DFT results

BiCaCs in #129 / r²SCAN+rVV10 / rigidity modulus: 8 GPa / E-modulus: 22 GPa
F₈GeSn in #65 / r²SCAN+rVV10 / rigidity modulus: 49 GPa / E-modulus: 116 GPa
EuPt5H4 in Cmmm / r2SCAN meta-GGA / rigidity modulus: 38 GPa / E-modulus: 106 GPa
Gd₄N₅Sc in #166 / r2SCAN meta-GGA / rigidity modulus: 116 GPa / E-modulus: 283 GPa
LuNi2Si in P63/mmc / r2SCAN meta-GGA / rigidity modulus: 68 GPa / E-modulus: 173 GPa
TiW2O6 in P42/mnm / r2SCAN meta-GGA / rigidity modulus: 124 GPa / E-modulus: 325 GPa
CZr in #194 / DFT (PBE) / rigidity modulus: 133 GPa / E-modulus: 333 GPa [measured: CZr (cubic, Fm-3m): shear modulus = 170 GPa (polycrystal, 293 K), Young's modulus = 407 GPa (293 K, polycrystal average from single-crystal data)]
EuRu2Ge2 in I4/mmm / r2SCAN meta-GGA / rigidity modulus: 60 GPa / E-modulus: 152 GPa
Co₂NiSiW₂ in #63 / r2SCAN meta-GGA / rigidity modulus: 148 GPa / E-modulus: 375 GPa
BaH₃O₅Sb in #2 / r²SCAN+rVV10 / rigidity modulus: 21 GPa / E-modulus: 56 GPa
TaV3P4 in P-3m1 / r2SCAN meta-GGA / rigidity modulus: 116 GPa / E-modulus: 287 GPa
Li2Mo2O7 in C2 / r2SCAN meta-GGA / rigidity modulus: 7 GPa / E-modulus: 17 GPa